Within r²SCAN, a neutral B monovacancy in Si$_{2}$BAs in I$\bar{4}$2d (at the B-rich extreme) is found to have a defect formation energy without geometry optimisation of 3.87 eV and a change in total magnetization of 0.8 μ_B.

Within r²SCAN, a neutral Bi monovacancy in γ-MoBi$_{2}$O$_{6}$ (4a site (0.03, 0.08, 0.01), Bi-rich conditions) is found to have a defect formation energy without geometry optimisation of 8.96 eV and a change in total magnetization of 1 μ_B.

A neutral Ni monovacancy in Ni$_{2}$Sc$_{3}$Si$_{3}$ in Cmcm (at the Ni-rich extreme) was studied in r²SCAN, where its defect formation energy without geometry optimisation equals 2.32 eV and its change in total magnetization equals 0.0 μ_B.

A neutral Cu vacancy in delafossite YCuO2 in R-3m (Cu-rich) was studied in r²SCAN, where its defect formation energy without geometry optimisation equals 2.22 eV and its change in total magnetization equals 1 μ_B.

A neutral W vacancy in W5N6 in P63/mcm (site 4d at 1/3 2/3 0, W-rich) was studied in r²SCAN, where its defect formation energy without geometry optimisation equals 1.52 eV.

A neutral Co monovacancy in SnCo in P6/mmm (at the Co-rich extreme) was studied in r²SCAN, where its defect formation energy without geometry optimisation equals 0.37 eV and its change in total magnetization equals 2.2 μ_B.

A neutral Tb monovacancy in InAu$_{2}$Tb in Fm$\bar{3}$m (at the Tb-rich extreme) was studied in r²SCAN, where its defect formation energy without geometry optimisation equals 3.77 eV.

Within r²SCAN, a neutral vanadium monovacancy in VBa$_{2}$N$_{3}$ in Cmce (at the V-rich extreme) is found to have a defect formation energy without geometry optimisation of 13.10 eV and a change in total magnetization of 1 μ_B.

Within r²SCAN, a neutral Ba monovacancy in Al$_{5}$Mg$_{12}$Ba$_{2}$ in R$\bar{3}$m (at the Ba-rich extreme) is found to have a defect formation energy without geometry optimisation of 2.95 eV.

A neutral N vacancy in wurtzite GaN in P63mc (N-rich) was studied in r²SCAN, where its defect formation energy without geometry optimisation equals 4.05 eV.

A neutral Se monovacancy in ordered WSe$_{0.5}$S$_{1.5}$ in P$\bar{6}$m2 (at the Se-rich extreme) was studied in r²SCAN+rVV10, where its defect formation energy without geometry optimisation equals 2.87 eV and its change in total magnetization equals 0.0 μ_B.

A neutral Se monovacancy in YBO$_{2}$Se in Cmc2$_{1}$ (at the Se-rich extreme) was studied in r²SCAN, where its defect formation energy without geometry optimisation equals 4.99 eV and its change in total magnetization equals 0.0 μ_B.